Calculated properties

Within r2SCAN meta-GGA, the face-centred cubic Rh(001) / N / face-centred cubic Rh(001) stack with N at 6.9 × 10¹⁴ cm⁻² (listed from the bottom up, close-packed rows parallel) (remark: this method missed its lab check; an idealized interface; it has moments that may be an artifact) is found to have a work of separation at the weakest cut of 3.29 J/m^2. An inhibitor layer of N,N-dimethylaniline (bound by PhNMe2 → C8H10N* + ½ H2) on bare W(110) (1.48 nm² cell) was studied in RPBE//r²SCAN+rVV10 (remark: r2SCAN+rVV10 missed its lab check on layers' densities and losses), where its reaction energy per molecule for raising the grafting density from 0 to 0.7 nm⁻² equals -0.71 eV, its reaction energy per molecule for raising the grafting density from 0.7 to 1.3 nm⁻² equals -0.26 eV and its reaction energy per molecule for raising the grafting density from 1.3 to 2 nm⁻² equals 0.62 eV. gadolinium–gallium co-doped tetragonal Hf0.5Zr0.5O2 (P42/nmc), on 3.12% and 3.12% of cation sites respectively, with 1.56% of O sites vacant as compensation (stress-free, one quasi-random Hf15Zr15GdGaO63 cell) was studied in r²SCAN+rVV10 (remark: not checked against measurements), where its smallest pseudocubic lattice constant equals 5.078 Å, its intermediate pseudo-cubic cell parameter equals 5.078 Å and its length of the longest pseudocubic cell edge equals 5.188 Å. An O atom (bonded to 2 In, 1 Ga and 2 Zn; to 1 In, 1 Ga and 2 Zn without the defect; 3.29 Å from the defect) at interstitial H (charge -1; as H on metal; nearest metals In at 1.7 Å, Ga at 1.9 Å, Zn at 2.9 Å, Ga at 3.0 Å and Ga at 3.2 Å) in a-InGaZnO (In:Ga:Zn = 3:1:2) was studied in HSE06 on r²SCAN geometries (remark: such values missed their lab check; a learned potential made the glass; usually not the lowest form at this charge; the sign means little, as η is near 1), where its ¹⁷O C_Q equals -1.74 MHz.